the gas-phase oxidative addition MoHCp(CO)2 + H2 → MoH3Cp(CO)2 was studied in ωB97X-D3(BJ), where its singlet TS entropy with respect to the isolated reactants (step 2 of 2, 298 K, 1 bar) equals -127.5 J/(mol K) and its ZPE(TS) − ΣZPE(separated reactants) for step 2 of 2 on the singlet path equals 11.7 kJ/mol.